DFT results

1. Nb monomer on Rh(110): transition-state theory on RPBE with PBEsol's prefactor (remark: the same calculation in r2SCAN+rVV10 missed its lab check on barriers; the adatom is metastable, as it's lower once it enters or rearranges the surface; the prefactor is assumed, and may be tenfold off) adatom-surface atom exchange rate per path at 25 °C 3.6e+07 s⁻¹, adatom-surface atom exchange rate per path at 100 °C 3.1e+08 s⁻¹, adatom-surface atom exchange rate per path at 250 °C 3.7e+09 s⁻¹, adatom-surface atom exchange rate per path at 400 °C 1.4e+10 s⁻¹
2. Pd monomer on Mo(211): transition-state theory on RPBE with r²SCAN+rVV10's prefactor (remark: the same calculation in r2SCAN+rVV10 missed its lab check on barriers; the prefactor is assumed, and may be tenfold off) adatom-surface atom exchange rate per path at 25 °C 6.2e-15 s⁻¹, adatom-surface atom exchange rate per path at 100 °C 1.2e-09 s⁻¹, adatom-surface atom exchange rate per path at 250 °C 0.0014 s⁻¹, adatom-surface atom exchange rate per path at 400 °C 3.1 s⁻¹
3. a single Mn adatom on Ag(100): transition-state theory on PBEsol with r²SCAN+rVV10's prefactor (remark: the same calculation in r2SCAN+rVV10 missed its lab check on barriers; the prefactor is assumed, and may be tenfold off) adatom-surface atom exchange rate per path at 25 °C 860 s⁻¹, adatom-surface atom exchange rate per path at 100 °C 73000 s⁻¹, adatom-surface atom exchange rate per path at 250 °C 1.1e+07 s⁻¹, adatom-surface atom exchange rate per path at 400 °C 1.9e+08 s⁻¹
4. single Co adatom on the Cu(100) surface whose outermost layer is one-quarter Pb: transition-state theory on RPBE with r²SCAN+rVV10's prefactor (remark: not checked against measurements; the adatom is metastable, as it's lower once it enters or rearranges the surface; the added element's arrangement is assumed; the prefactor is assumed, and may be tenfold off) adatom-surface atom exchange rate per path at 25 °C 8.3e+08 s⁻¹, adatom-surface atom exchange rate per path at 100 °C 4.5e+09 s⁻¹, adatom-surface atom exchange rate per path at 250 °C 3.1e+10 s⁻¹, adatom-surface atom exchange rate per path at 400 °C 9e+10 s⁻¹
5. Si monomer on Ni(100): transition-state theory on r²SCAN+rVV10 with RPBE's prefactor (remark: this method missed its lab check on barriers; the prefactor is assumed, and may be tenfold off) adatom-surface atom exchange rate per path at 25 °C 0.0024 s⁻¹, adatom-surface atom exchange rate per path at 100 °C 3.1 s⁻¹, adatom-surface atom exchange rate per path at 250 °C 11000 s⁻¹, adatom-surface atom exchange rate per path at 400 °C 1e+06 s⁻¹